First-principles data

Task: estimate the PBEsol+DMFT result for TaMn (Pm-3m).
Answer: largest long-lived d-shell local moment in the paramagnetic state 0.059 μ_B, maximum equal-time d-shell moment 1.751 μ_B and QP mass enhancement 1.167

Q: What does TPSS give for cubic perovskite BaMoO3 (Pm-3m, No. 221) (+2.4% biaxial strain in the (001) plane) (remark: doubtful)?
A: The strain energy per atom is 14.69 meV/atom.

Task: estimate the DFT-LDA result for CuO (F-43m, No. 216) (-2.4% uniaxial strain along [110]).
Answer: lowest Γ-point phonon frequency excluding acoustic modes (imaginary reported as negative) 377.5 cm⁻¹

Q: What does DFT (PBEsol) give for CuInSTe (I212121, No. 24) (remark: without LO-TO splitting)?
A: The highest-frequency Γ mode without LO–TO splitting is 277 cm⁻¹.

Task: estimate the PET-MAD-S 1.6 (machine-learned potential) result for ordered In0.5Al0.5N (P3m1, No. 156) (+1% biaxial strain in the (11-20) plane).
Answer: average volume per atom 13.0 A^3/atom

Q: What does DFT (PBEsol) give for ordered Hg0.2Zn0.8S0.2Te0.8 (R3m, No. 160)?
A: The ΔHf is -0.37 eV per atom.

Task: estimate the LAK result for GePb3 (I-42d, No. 122).
Answer: average volume per atom 40.1 A^3/atom

Task: estimate the DFT (r2SCAN) result for ordered Cd0.5Hg0.25Zn0.25Se (Cm, No. 8) (+1.6% biaxial strain in the (001) plane, other dimensions held).
Answer: strain energy per atom 5.023 meV/atom and mean biaxial stress (tension positive) 1.777 GPa